Simulation summary

Mn3Te8 (R-3, no. 148) by r2SCAN+rVV10 -> saturation magnetic polarisation J_s 0.49 T, spin polarisation at the Fermi level 100 %
CrBiF6 (R-3, no. 148) by r2SCAN+U -> saturation magnetic polarisation J_s 0.30 T
V2O3F (C2, no. 5) by r2SCAN+U -> saturation magnetic polarisation J_s 0.56 T
UBa2F8 (I4/mmm, no. 139) by r2SCAN+U -> saturation magnetic polarisation J_s 0.10 T
Sc8C3Se2 (C2/m) by r²SCAN -> saturation magnetic polarisation J_s 0.048 T, spin polarisation at the Fermi level 6 %
PdCu2Tl3Br8 (P-3m1, no. 164) by r2SCAN+U+rVV10 -> saturation magnetic polarisation J_s 0.018 T, spin polarisation at the Fermi level -20 %
SnPuKTe3 (P21/m, no. 11) by r2SCAN+rVV10 -> saturation magnetic polarisation J_s 0.26 T
Mn5CrV2B2 (P4/mbm, no. 127) by r²SCAN -> saturation magnetic polarisation J_s 0.58 T, spin polarisation at the Fermi level -32 %
CrGaTl2F6 (Pmmn, no. 59) by r2SCAN+U -> saturation magnetic polarisation J_s 0.20 T
Sc2H (Pna21, no. 33) by r²SCAN -> saturation magnetic polarisation J_s 0.065 T, spin polarisation at the Fermi level -6 %
Ga2Pt9Co (P4/mmm, no. 123) by r²SCAN -> saturation magnetic polarisation J_s 0.24 T, spin polarisation at the Fermi level 9 %
PdFe3 (P4/mmm, no. 123) by r²SCAN -> saturation magnetic polarisation J_s 2.07 T, spin polarisation at the Fermi level -64 %
FeMnSe4 (C2/m, no. 12) by r2SCAN+rVV10 -> saturation magnetic polarisation J_s 0.30 T, spin polarisation at the Fermi level 54 %
CoC6O2N6H8 (C2/m, no. 12) by r2SCAN+rVV10 -> saturation magnetic polarisation J_s 0.15 T
Co2Fe7Zr3 (R-3m, no. 166) by r²SCAN -> saturation magnetic polarisation J_s 1.17 T, spin polarisation at the Fermi level -33 %
C18H18N4NiO6 (P-1, no. 2) by r2SCAN+rVV10 -> saturation magnetic polarisation J_s 0.054 T
V2FeGa (Ama2) by r²SCAN -> saturation magnetic polarisation J_s 0.19 T, spin polarisation at the Fermi level 12 %
HfRhSr2O6 (C2/m, no. 12) by r²SCAN -> saturation magnetic polarisation J_s 0.091 T, spin polarisation at the Fermi level -100 %
NiHgBaF6 (P-31c, no. 163) by r2SCAN+U -> saturation magnetic polarisation J_s 0.15 T
Pd2NaRb3As2 (Pm, no. 6) by r2SCAN+rVV10 -> saturation magnetic polarisation J_s 0.022 T, spin polarisation at the Fermi level -6 %
Fe4MnTa (F-43m, no. 216) by r²SCAN -> saturation magnetic polarisation J_s 1.78 T, spin polarisation at the Fermi level -3 %
GdTlP2Se6 (P21, no. 4) by r2SCAN+rVV10 -> saturation magnetic polarisation J_s 0.31 T
Gd5Si4 (Pnma, no. 62) by r²SCAN -> saturation magnetic polarisation J_s 2.05 T, spin polarisation at the Fermi level 100 %; vs measured: saturation moment per atom 4.02 μB (orthorhombic)
U3MgTl4Te8 (R-3m, no. 166) by r2SCAN+rVV10 -> saturation magnetic polarisation J_s 0.17 T, spin polarisation at the Fermi level 100 %
Mn5HgCl12 (C2/m, no. 12) by r2SCAN+U+rVV10 -> saturation magnetic polarisation J_s 0.14 T
SnGaCo4Mn2 (R-3m, no. 166) by r²SCAN -> saturation magnetic polarisation J_s 1.15 T, spin polarisation at the Fermi level 13 %
Fe12Ti (I4/mmm, no. 139) by r²SCAN -> saturation magnetic polarisation J_s 2.13 T, spin polarisation at the Fermi level -42 %
CeRb3F8 (I4/mmm, no. 139) by r²SCAN -> saturation magnetic polarisation J_s 0.049 T, spin polarisation at the Fermi level -100 %
BiY5 (Cmmm, no. 65) by r²SCAN -> saturation magnetic polarisation J_s 0.045 T, spin polarisation at the Fermi level 28 %
Ni2Mn3Ti(PO4)6 (P1) by r2SCAN+U -> saturation magnetic polarisation J_s 0.19 T
GaNi12Fe3 (P4/mmm, no. 123) by r²SCAN -> saturation magnetic polarisation J_s 1.14 T, spin polarisation at the Fermi level -44 %
Cs2AcPu2O7 (I4/mmm) by r2SCAN+U -> saturation magnetic polarisation J_s 0.36 T